Simulation summary

PBEsol predicts that interstitial Cr in zinc-blende GaAs in F-43m (charge +1, 5 unpaired electrons) has a d_Cr–As (4 nearest As) of 2.54 Å, a Cr–As bond-stretching stiffness for each of the 4 As atoms closest to Cr of 3.8 eV/Å², a d_Cr–Ga (6 nearest Ga) of 2.88 Å and a Cr–Ga bond-stretching stiffness for each of the 6 Ga atoms closest to Cr of 1.0 eV/Å².